DFT results

Formula, Symmetry, System, Method, Remark, Result, experiment
Ca2Mg2(CN2)N2, Pnma, -, HSE06 hybrid DFT, -, calculated minimum vertical gap between the valence and conduction bands 2.22 eV; calculated density 2.60 g cm⁻³; ΔE vs. competing phases 134 meV atom⁻¹, -
bismuth manganese gallium oxide BiMnGaO5, P-1, -, r2SCAN+U, -, calculated density 7.33 g cm⁻³; ΔE vs. competing phases 42 meV atom⁻¹, -
VOF, P2_1/m, -, r2SCAN+U+rVV10, -, calculated density 4.75 g cm⁻³; ΔE vs. competing phases 20 meV atom⁻¹, "VOF (rutile, P42/mnm): density = 4.46 g/cm³ (directly observed density)"
indium chromium sulfide InCrS3, R-3, -, r2SCAN meta-GGA, the magnetic order is undecided, maximum on-site magnetic moment 2.76 μ_B; magnetization 0.36 T; energy gain of the FM state over the most stable alternative spin configuration 6 meV per magnetic atom, -
Co2Fe4TeSe5, Pm, -, r2SCAN meta-GGA, -, G 14 GPa; Young's modulus 33 GPa, -
FeOCl-type TiNBr, -, "temperature: 300, bands: hse06, carriers: electrons, doping: 19", phonons at Γ and the response to a field (r2SCAN+rVV10), -, total (electronic + ionic) dielectric constant passed to AMSET 37.0; effective polar phonon energy 66 meV, -
YTe, Cmcm, -, r2SCAN meta-GGA, -, spin polarization of the current (negative for minority spin) 0.00 %; lowest Drude plasma frequency in any crystal direction 0.50 eV; maximum plasma frequency over all directions 3.27 eV; ρ × λ 36.8 10⁻¹⁶ Ω m²; best-axis resistivity scaling figure of merit ρ0 × λ 22.8 10⁻¹⁶ Ω m²; product of bulk resistivity and mean free path along the least favourable axis 976.1 10⁻¹⁶ Ω m², -
scandium nickel aluminum germanide Sc3NiAl3Ge2, P-62m, -, r2SCAN meta-GGA, -, average volume per atom 16.9 Å^3/atom, -
NaReO4, Cmcm, -, r2SCANh, -, static relative permittivity 4.1, -
cadmium zinc antimonide CdZnSb2, P2_1/c, -, r2SCAN meta-GGA, -, "r2SCAN-BTE phonon thermal conductivity at 300 K, maximised over all directions 1.33 W/m·K; isotopically pure average lattice thermal conductivity at 300 K (r2SCAN, BTE) 1.17 W/m·K; r2SCAN BTE 4ph share of heat-carrying phonon scattering at T = 300 K 12.0 %; phonon mean-free-path at a normalised accumulated thermal conductivity of 0.5 at 300 K (Peierls–Boltzmann equation, r²SCAN) 66.1 nm; lattice thermal conductivity along the a axis at 300 K from the Boltzmann transport equation with r2SCAN 1.31 W/m·K; lattice thermal conductivity along the b axis at 300 K (BTE, r2SCAN) 1.00 W/m·K", -
lead hafnium titanium oxide Pb2HfTiO6, P2_1/c, "gap: HSE06, wavelength: 532, thickness: 500", r2SCAN with independent particles and HSE06's gap, -, spread of the absorption onset energy E_onset between polarisations 0.11 eV; α(532 nm) 0.00 per μm; theoretical maximum solar cell efficiency for a film 500 nm thick 0.1 %; ion-clamped dielectric constant within the independent-particle approximation (IPA) 5.81; Vd 20.5, -
LuHfPO2, P3m1, -, r2SCAN meta-GGA, -, ε∞ (r2SCAN) 7.96, -